We ran LDA on Cd2ZnSTe2 (space group Imm2) (+2% biaxial strain in the (001) plane, other dimensions held) and found that its energy relative to the unstrained structure is 7.340 meV atom⁻¹ and its direction-averaged in-plane stress σip (positive for tension) is 2.207 GPa. We ran EAM (force field) on intermetallic Ti₄CoAl₇ (space group Imm2) (biaxial ε∥ = -4.5%, (001) plane) and found that its energy relative to the unstrained structure is 23.75 meV atom⁻¹ and its direction-averaged in-plane stress σip (positive for tension) is -5.438 GPa. When Ti₃GeO₈ (space group Pm) (+1% axial strain in the [010] direction) is calculated with PET-OMAD-S (machine-learned potential), the energy relative to the unstrained structure is 0.681 meV atom⁻¹ and the uniaxial normal stress (compression negative) is 1.443 GPa. We ran PET-OMat-S (machine-learned potential) on gallium aluminum phosphide (GaAlP₂) (space group P4̄m2) (biaxial ε∥ = -0.8%, (100) plane) and found that its energy relative to the unstrained structure is 1.429 meV atom⁻¹ and its direction-averaged in-plane stress σip (positive for tension) is -1.381 GPa.